[DFT-r2SCAN] monoclinic BaF8HfIn2 in P2/m, #10: electron mass (along a) = 0.39 m_e, electron mass (along b) = 1.1 m_e, electron mass (normal to the ab plane) = 1.3 m_e
[r²SCAN+rVV10] triclinic C9H5O5Re in P-1, #2: electron mass (at 4° from b) = 4.6 m_e, electron mass (at 29° from [1−11]) = 6.4 m_e, electron mass (at 5° from [10−1]) = 17 m_e
[r²SCAN+U] ZnFeTi(PO4)3 in R3c: electron mass (along c) = 38 m_e
[DFT-r2SCAN] monoclinic CaO9Sr3Ta2 in P2_1/c, #14: electron mass (along b) = 0.91 m_e, electron mass (at 3° from the normal to the ab plane) = 1.1 m_e, electron mass (at 3° from a) = 1.4 m_e
[DFT-r2SCAN] monoclinic AuF8Pd2 in C2/m, #12: electron mass (along b) = 0.54 m_e, electron mass (at 6° from a) = 6.4 m_e, electron mass (at 6° from the normal to the ab plane) = 16 m_e
[DFT-r2SCAN] CaCeY2N4 in P2/m: electron mass (along b) = 0.38 m_e, electron mass (at 2° from [101]) = 0.40 m_e, electron mass (along [10−1]) = 2.0 m_e
[r²SCAN+U] orthorhombic F5K2RbV in Immm, #71: electron mass (along c) = 0.57 m_e, electron mass (along b) = 0.60 m_e, electron mass (along a) = 0.60 m_e
[DFT-r2SCAN] Sr2NiH6 in Cmce: electron mass (along c) = 0.37 m_e, electron mass (along b) = 0.42 m_e, electron mass (along a) = 1.4 m_e
[DFT-r2SCAN] rhombohedral AgBS2 in R3c, #161: electron mass (in the ab plane) = 2.1 m_e, electron mass (along c) = 1.5 m_e
[r²SCAN+rVV10] rhombohedral CdGaSbTe in R3m, #160: electron mass (in the ab plane) = 0.032 m_e, electron mass (along c) = 0.075 m_e
[DFT-r2SCAN] trigonal BaO6OsTe in P312, #149: electron mass (in the ab plane) = 0.87 m_e
[r²SCAN+rVV10] KVBrCl6 in C2: electron mass (at 11° from a) = 8.0 m_e, electron mass (at 11° from the normal to the ab plane) = 26 m_e
[DFT-r2SCAN] paraelectric tin thiohypodiphosphate: electron mass (at 4° from the normal to the bc plane) = 0.25 m_e, electron mass (at 4° from c) = 1.6 m_e, electron mass (along b) = 3.0 m_e
[DFT-r2SCAN] trigonal F6MgPd in P-31c, #163: electron mass (in the ab plane) = 5.0 m_e, electron mass (along c) = 2.4 m_e
[r²SCAN+rVV10] Rb4H3Cl in Cmmm: electron mass (along a) = 0.50 m_e, electron mass (along c) = 0.69 m_e, electron mass (along b) = 1.8 m_e
[r²SCAN+rVV10] Ba3SmInS6 in R-3c: electron mass (in the ab plane) = 0.92 m_e, electron mass (along c) = 0.39 m_e
[r²SCAN+rVV10] orthorhombic ordered BaTe0.2Se0.8 in Immm, #71: electron mass (along b) = 0.38 m_e, electron mass (along a) = 0.43 m_e, electron mass (along c) = 0.51 m_e
[DFT-r2SCAN] orthorhombic zinc tellurite in Pbca, #61: electron mass (along b) = 1.6 m_e, electron mass (along a) = 1.7 m_e, electron mass (along c) = 1.9 m_e
[r²SCAN+rVV10] tetragonal Ge2Na2Se6Zn in I4/mcm, #140: electron mass (in the ab plane) = 0.46 m_e, electron mass (along c) = 0.45 m_e
[DFT-r2SCAN] monoclinic BaF8K2Pb in P2/m, #10: electron mass (at 2° from a) = 1.2 m_e, electron mass (at 2° from the normal to the ab plane) = 1.9 m_e, electron mass (along b) = 2.6 m_e
[r²SCAN+rVV10] triclinic C7H7BrN2O in P-1, #2: electron mass (at 7° from [1−1−1]) = 1.4 m_e, electron mass (at 2° from [11−1]) = 2.0 m_e, electron mass (at 13° from [1−11]) = 19 m_e
[r²SCAN+rVV10] CaCl2F2 in C2/m: electron mass (at 10° from [101]) = 1.3 m_e, electron mass (along b) = 4.4 m_e, electron mass (at 23° from a) = 12 m_e
[r²SCAN+rVV10] tetragonal BeCl5Tl3 in I4/mcm, #140: electron mass (in the ab plane) = 0.60 m_e, electron mass (along c) = 1.0 m_e
[DFT-r2SCAN] monoclinic BaMgO7Si2Sr in P2_1, #4: electron mass (along b) = 0.45 m_e, electron mass (at 5° from the normal to the ab plane) = 0.46 m_e, electron mass (at 5° from a) = 0.51 m_e
[r²SCAN+U] triclinic Fe2O24P6Ti3W in P1, #1: electron mass (at 5° from [111]) = 20 m_e
[r²SCAN+rVV10] tetragonal Br4GeKRb in I4mm, #107: electron mass (in the ab plane) = 0.16 m_e, electron mass (along c) = 9.0 m_e
[DFT-r2SCAN] monoclinic F7LaSn in P2_1/c, #14: electron mass (at 4° from the normal to the ab plane) = 0.83 m_e, electron mass (along b) = 1.1 m_e, electron mass (at 4° from a) = 1.1 m_e
[r²SCAN+rVV10] tetragonal GaPSe4 in P-42c, #112: electron mass (in the ab plane) = 0.85 m_e, electron mass (along c) = 0.63 m_e
[DFT-r2SCAN] monoclinic AuLaO3 in P2_1/m, #11: electron mass (along b) = 1.8 m_e, electron mass (along a) = 2.0 m_e, electron mass (normal to the ab plane) = 46 m_e
[DFT-r2SCAN] orthorhombic Pd3S8V2 in Pbam, #55: electron mass (along c) = 0.42 m_e, electron mass (along a) = 9.6 m_e, electron mass (along b) = 15 m_e
[r²SCAN+U] CuV2(P2O7)2 in P21/c: electron mass (along a) = 7.5 m_e, electron mass (along b) = 11 m_e
[DFT-r2SCAN] monoclinic Ca3N6SnZr2 in C2/m, #12: electron mass (along b) = 0.29 m_e, electron mass (at 4° from [101]) = 0.44 m_e, electron mass (at 6° from [10−1]) = 1.1 m_e